DFT results

| Formula | Symmetry | Case | Functional | Remark | Result |
|---|---|---|---|---|---|
| aluminum nitride AlN | P6₃mc | Ga_Al at the perfect basal screw dislocation, Burgers vector 1/3⟨11-20⟩, line along ⟨11-20⟩, core structure: shuffle set, in the middle of a six-membered ring, one defect per 12.4 Å of line | HSE06 on r²SCAN geometries | the same calculation in r2SCAN missed its lab check in Si | binding energy to the dislocation (positive if they attract, Fermi level 0.27 eV above the valence band) 0.22 eV; binding energy to the dislocation (positive if they attract, Fermi level 5.28 eV above the valence band) 1.37 eV |
| gallium antimonide GaSb | F4̄3m | Be_Ga substitutional defect at a 30° Shockley partial with Ga core, Burgers vector 1/6⟨112⟩, line along ⟨110⟩, glide plane (111), core structure: glide set, with its core atoms paired along the line, one defect per 17.3 Å of line | HSE06 on r²SCAN geometries | the same calculation in r2SCAN missed its lab check in Si; includes the potential of a charged line, which depends on the cell; an electronic state is unsure | binding energy to the dislocation (positive if they attract, Fermi level 0.1 eV above the valence band) 0.29 eV; binding energy to the dislocation (positive if they attract, Fermi level 0.69 eV above the valence band) -0.08 eV |
| Si | Fd3̄m | 90° Shockley partial dislocation with an F interstitial, Burgers vector 1/6⟨112⟩, line along ⟨110⟩, glide plane (111), core structure: glide set, with the single-period reconstruction, one defect per 15.4 Å of line | HSE06 on r²SCAN geometries | the same calculation in r2SCAN missed its lab check; the clean core has a lower form, which was corrected for | binding energy to the dislocation (positive if they attract, charge +1) 0.80 eV; binding energy to the dislocation (positive if they attract, charge -1) 0.96 eV |
| gallium arsenide GaAs | F4̄3m | O interstitial at the As-core Lomer dislocation, Burgers vector 1/2⟨110⟩, line along ⟨110⟩, glide plane (001), core structure: 5/7 ring, one defect per 16.0 Å of line | DFT (r2SCAN) | this method missed its lab check in Si; may be much too strong, as the cell's other dislocations add to the shear; includes the potential of a charged line, which depends on the cell; the crystal between the cell's cores is strongly sheared | binding energy to the dislocation (positive if they attract, Fermi level 0.24 eV above the valence band) 1.40 eV; binding energy to the dislocation (positive if they attract, Fermi level 0.37 eV above the valence band) 1.57 eV |
| SiC | P63mc | Ni on Si's site at the C core of the basal 90° Shockley partial, 4H polytype, Burgers vector 1/3⟨1-100⟩, line along ⟨11-20⟩, glide plane (0001), core structure: glide set, with the single-period reconstruction, one defect per 12.3 Å of line | HSE06 on r²SCAN geometries | the same calculation in r2SCAN missed its lab check in Si | binding energy to the dislocation (positive if they attract, Fermi level 0.51 eV above the valence band) 1.57 eV; binding energy to the dislocation (positive if they attract, Fermi level 2.61 eV above the valence band) 0.72 eV |
| gallium nitride GaN | P6₃mc | interstitial nitrogen at an undissociated basal-plane screw dislocation, Burgers vector 1/3⟨11-20⟩, line along ⟨11-20⟩, core structure: shuffle set, in the middle of a six-membered ring, one defect per 12.7 Å of line | dielectric-dependent r²SCAN hybrid on r²SCAN geometries | the same calculation in r2SCAN missed its lab check in Si | binding energy to the dislocation (positive if they attract, Fermi level at mid-gap, charge 0 at the core and +1 in the bulk) 2.57 eV |
| W | Im-3m | interstitial S at the ⟨100⟩ edge dislocation, Burgers vector ⟨100⟩, line along ⟨011⟩, glide plane (011), one defect per 8.9 Å of line | r²SCAN on PBEsol geometries | this method missed its lab check | binding energy to the dislocation (positive if they attract) 8.03 eV |
| AlAs | F-43m | Mn on Al's site at the Al core of the perfect 60° dislocation, Burgers vector 1/2⟨110⟩, line along ⟨110⟩, glide plane (111), core structure: glide set, with a 5/7 ring and a single period, one defect per 16.1 Å of line | DFT (r2SCAN) | this method missed its lab check in Si; includes the potential of a charged line, which depends on the cell | binding energy to the dislocation (positive if they attract, charge -1) 0.60 eV |
| indium phosphide InP | F4̄3m | Ge_In at the In core of the Lomer edge dislocation, Burgers vector 1/2⟨110⟩, line along ⟨110⟩, glide plane (001), core structure: 5/7 ring, one defect per 16.7 Å of line | DFT (r2SCAN) | this method missed its lab check in Si; includes the potential of a charged line, which depends on the cell; the crystal between the cell's cores is strongly sheared | binding energy to the dislocation (positive if they attract, Fermi level 0.37 eV above the valence band) 1.25 eV; binding energy to the dislocation (positive if they attract, Fermi level 0.61 eV above the valence band) 1.25 eV |
| Ge | Fd-3m | Zn on Ge's site at the perfect screw dislocation, Burgers vector 1/2⟨110⟩, line along ⟨110⟩, core structure: glide set, reconstructed with a double period, one defect per 16.1 Å of line | DFT (r2SCAN) | this method missed its lab check in Si | binding energy to the dislocation (positive if they attract, Fermi level 0.05 eV above the valence band) 0.57 eV; binding energy to the dislocation (positive if they attract, Fermi level 0.15 eV above the valence band) 0.42 eV |
| gallium phosphide GaP | F4̄3m | gallium vacancy in the gallium core of the Lomer dislocation, Burgers vector 1/2⟨110⟩, line along ⟨110⟩, glide plane (001), core structure: 5/7 ring, one defect per 15.4 Å of line | HSE06 on r²SCAN geometries | the same calculation in r2SCAN missed its lab check in Si; may be much too strong, as the cell's other dislocations add to the shear; includes the potential of a charged line, which depends on the cell; the crystal between the cell's cores is strongly sheared; a neighbour fills the vacancy at the core or in the bulk | binding energy to the dislocation (positive if they attract, Fermi level 0.5 eV above the valence band) 3.13 eV; binding energy to the dislocation (positive if they attract, Fermi level 1.59 eV above the valence band) 0.92 eV |
| Ta | Im3̄m | Ta-site Sc impurity at the edge dislocation (b = 1/2⟨111⟩), b = 1/2⟨111⟩, line direction ⟨112⟩, slip plane (110), defect spacing of 8.0 Å along the line | DFT (PBEsol) | the same calculation in r2SCAN missed its lab check | binding energy to the dislocation (positive if they attract) 0.68 eV |